DFT results

- Co5Ni6Cu (space group Cmmm): r²SCAN+rVV10 D(E) averaged from about 0.4 eV below to about 0.4 eV above E_F 0.836 states/eV per atom, spin polarization around the Fermi energy -68.78 %, maximum atom-resolved spin moment 2.008 μB
- Sc2Zr3Zn2 (space group R3m), Au_Zn defect (next to 4 Sc, 3 Zn and 4 Zr), on 1 of 8 sublattice sites: optB88-vdW (remark: doubtful: the average over energy may be far from the value at the Fermi level itself, and can even change the other way) D(E) averaged from about 0.4 eV below to about 0.4 eV above E_F 0.798 states/eV per atom
- vanadium ditelluride (space group P-3m1), Mn_V defect, on 1 of 9 sublattice sites: rVV10 D(E) averaged from about 0.4 eV below to about 0.4 eV above E_F 0.732 states/eV per atom, spin polarization around the Fermi energy 46.63 %, cell spin magnetic moment 12.7 μB, maximum atom-resolved spin moment 3.064 μB
- NbFeB4 (space group P6/mmm): DFT (LDA) D(E) averaged from about 0.4 eV below to about 0.4 eV above E_F 0.429 states/eV per atom
- Cs2TaBr6 (space group Fm-3m), neutral V_Cs defect, 36-atom supercell: DFT (LDA) D(E) averaged from about 0.4 eV below to about 0.4 eV above E_F 0.779 states/eV per atom
- CaYRh4Ge4 (space group P4/mmm): r²SCAN+D3(BJ)-ATM D(E) averaged from about 0.4 eV below to about 0.4 eV above E_F 0.402 states/eV per atom
- VCo3 (space group Pm-3m), Nb_Co defect, 4.17% Nb-doped: BEEF-vdW D(E) averaged from about 0.4 eV below to about 0.4 eV above E_F 1.127 states/eV per atom
- ScTaRuIr (space group F-43m): DFT-HSE06 D(E) averaged from about 0.4 eV below to about 0.4 eV above E_F 0.655 states/eV per atom
- Sc4SbBi3 (space group P2/c), Pb_Sc defect (next to 5 Bi and 1 Sb), 6.25% Pb-doped: DFT-r2SCAN D(E) averaged from about 0.4 eV below to about 0.4 eV above E_F 0.184 states/eV per atom
- Cu3Au-type VIr3: HSEsol D(E) averaged from about 0.4 eV below to about 0.4 eV above E_F 0.362 states/eV per atom
- MgY3Co8 (space group R3m): DFT-r2SCAN D(E) averaged from about 0.4 eV below to about 0.4 eV above E_F 0.818 states/eV per atom, spin polarization around the Fermi energy -51.36 %, maximum atom-resolved spin moment 1.707 μB
- NiAs-type aluminum arsenide, Cu_Al defect, 5.56% Cu-doped: PBEsol+D3 D(E) averaged from about 0.4 eV below to about 0.4 eV above E_F 0.278 states/eV per atom
- TiPdGe (space group P31m), Si_Pd defect, on 1 of 9 sublattice sites: DFT-PBEsol D(E) averaged from about 0.4 eV below to about 0.4 eV above E_F 0.676 states/eV per atom
- body-centered cubic tungsten: DFT (LDA) (remark: doubtful) D(E) averaged from about 0.4 eV below to about 0.4 eV above E_F 0.584 states/eV per atom
- pyrochlore La2Ir2O7, P_O defect (next to 4 La), on 1 of 28 sublattice sites: DFT-HSE06 D(E) averaged from about 0.4 eV below to about 0.4 eV above E_F 0.244 states/eV per atom
- Pt2In3 (space group P-3m1), Ag_Pt defect, 16.7% Ag-doped: OFR2 D(E) averaged from about 0.4 eV below to about 0.4 eV above E_F 0.264 states/eV per atom